1. ordered PbS0.25Se0.5Te0.25 [C2/m, #12], +1.5% biaxial strain in the (001) plane, other dimensions held: DFT (r2SCAN) (remark: doubtful) hole effective mass mh* harmonically averaged over directions 0.163 m0
2. Ti5WZn2 [I4/mmm, #139]: MS-B86bl volume per atom 16.0 Å³/atom